{"compound": "single Co adatom on a 3% biaxially compressed Co(0001) surface", "method": "RPBE", "d_TS(ad–Co), shortest, lowest-barrier hop [Å]": 2.23, "Δz from the clean surface's topmost atom, at the saddle point of the hop with the lowest activation energy [Å]": 1.79, "net atomic charge from Bader analysis at the saddle of the easiest hop [e]": 0.10, "abs(μ_spin) on the adatom (Hirshfeld, easiest-hop saddle) [μ_B]": 2.18}